| Compound | System | Theory | Remark | Result |
|---|---|---|---|---|
| a Ga vacancy near the interface of Si3N4 on the polar faces of Al0.25Ga0.75N | 3.9 Å into the Al0.25Ga0.75N from interface 2, the N face, (000-1), of Al0.25Ga0.75N against Si3N4, at a site bonded to 4 N | HSE06 | one site in one model; a nearby site is lower; a lower state of another sort isn't counted; this method missed its lab check | Franck–Condon (vertical) charge transition level, 0 → -1, above the Al0.25Ga0.75N valence band edge 2.41 eV; energy gained by relaxing the defect in charge state -1 from the geometry of charge state 0 0.70 eV; Franck–Condon (vertical) charge transition level, -1 → 0, above the Al0.25Ga0.75N valence band edge 1.10 eV; energy gained by relaxing the defect in charge state 0 from the geometry of charge state -1 0.61 eV; ΔQ between the relaxed geometries of charge states 0 and -1 1.6 amu^½ Å |
| interstitial O near SiO2-covered polar faces of Al0.25Ga0.75N | 2.4 Å into the Al0.25Ga0.75N from interface 2, the N face, (000-1), of Al0.25Ga0.75N against SiO2, bonded to 2 Al + 2 Ga at charge +2, bonded to 2 Al + 1 Ga at charge -2 | HSE06 | one site in one model; a metastable level; includes a wider rearrangement of the stack; the defect moves or rebonds away from this site; its depth differs with its charge; this method missed its lab check; includes rebonding | Franck–Condon (vertical) charge transition level, +1 → 0, above the Al0.25Ga0.75N valence band edge 3.06 eV; energy gained by relaxing the defect in charge state 0 from the geometry of charge state +1 1.62 eV; ΔQ between the relaxed geometries of charge states +1 and 0 13.2 amu^½ Å |
| N at the O site near the Al0.25Ga0.75N(0001) interface with Al2O3 on top | Ga-face (0001) Al0.25Ga0.75N/amorphous Al2O3 interface 1, 1.0 Å on the a-Al2O3 side, bonded to 2 Al + 1 Ga | HSE06 | one site in one model; the glass itself may hold the carrier; a nearby site is lower; a lower state of another sort isn't counted; includes a wider rearrangement of the stack; not converged with the cell's size; this method missed its lab check; includes rebonding | Franck–Condon (vertical) charge transition level, +4 → +3, above the Al0.25Ga0.75N valence band edge 2.66 eV; energy gained by relaxing the defect in charge state +3 from the geometry of charge state +4 2.20 eV; ΔQ between the relaxed geometries of charge states +4 and +3 6.6 amu^½ Å |